DFT results

[r2SCAN+rVV10] tetragonal SnHgRb2Te4 (I-42m, No. 121), (110)-oriented surface, terminated by a half-occupied layer of Rb over Te: mean in-plane tensile surface stress = 0.1 N/m
[r²SCAN] monoclinic Ir3BiBa2O12 (C2/m, No. 12), (20-1)-oriented surface, terminated by a half-occupied layer of Bi over Ba: mean in-plane tensile surface stress = -0.8 N/m
[r2SCAN+rVV10] PrSbTe (P4/nmm), (001) surface, ending in Te over Pr: mean in-plane tensile surface stress = 1.8 N/m
[r²SCAN] La2MgPd2 (P4/mbm), (100) surface, ending in half a plane of Mg over Pd: mean in-plane tensile surface stress = 0.5 N/m
[r²SCAN] TaV2B6 (P6/mmm), (10-10) surface, ending in VB2 over TaB2: mean in-plane tensile surface stress = 4.4 N/m
[r²SCAN] Ba2Ag(PO4)2 (C2/m), (001) surface, ending in O over O and Ba: mean in-plane tensile surface stress = 0.8 N/m
[r²SCAN] L12 SnPt3, (110)-oriented surface, terminated by a half-occupied layer of Pt over PtSn: mean in-plane tensile surface stress = 1.6 N/m
[r²SCAN] monoclinic Co2Sc3Si4 (C2/m, No. 12), (010)-oriented surface, terminated by Co2Sc3Si4 over Co2Sc3Si4: mean in-plane tensile surface stress = 2.0 N/m